[r2SCAN] reduced-density amorphous InGaZnO4 (ρ = 5.24 g cm⁻³), O atom (bonded to 2 In, 1 Ga and 1 Zn; 3.28 Å from the defect) at an O vacancy holding one H (charge +1; as H on metal; the missing O was bonded to 2 In and 1 Ga; nearest metals In at 2.0 Å, Ga at 2.0 Å, In at 2.1 Å, Ga at 3.0 Å and In at 3.5 Å) (remark: such values missed their lab check; a learned potential made the glass): C_Q(¹⁷O) = -2.02 MHz, quadrupolar asymmetry = 0.69